Computed values

La$_4$NiCu$_3$ in No. 6 was studied in r2SCAN meta-GGA, where its elastic constant C$_{44}$ equals 9.2 GPa, its elastic constant C$_{55}$ equals 7.1 GPa, its elastic constant C$_{66}$ equals 13.9 GPa, its elastic constant C$_{15}$ equals 1.5 GPa, its elastic constant C$_{25}$ equals -2.1 GPa and its elastic constant C$_{35}$ equals 1.4 GPa. Sr$_2$Eu(AsO$_4$)$_2$ in No. 166 was studied in r2SCAN meta-GGA, where its interband absorption edge equals 6.44 eV, its solar absorptivity of the opaque material equals 90 %, its luminous transmittance of a 10 nm thick film equals 95 %, its spectral extent of optical hyperbolicity equals 0.00 eV and its mean interband ε″ (800–2500 nm) equals 0.05. TlScSn$_2$Cl$_8$ in No. 2 was studied in r2SCAN+rVV10, where its formation energy relative to the convex hull equals 35 meV/atom, its E$_{coh}$ per atom equals 3.63 eV/atom, its mass per unit volume equals 3.95 g/cm3 and its SOC-corrected formation energy equals -1.607 eV/atom. silver bismuth tungstate in No. 12 was studied in r2SCAN shifted to the HSE06 gap+SOC, where its long-wavelength refractive index equals 2.29, its high-frequency dielectric constant equals 5.23, its 589 nm refractive index equals 2.38, its optical anisotropy Δn in the long-wavelength limit equals 0.112, its double refraction for 589 nm light equals 0.135 and its Abbe's number equals 19.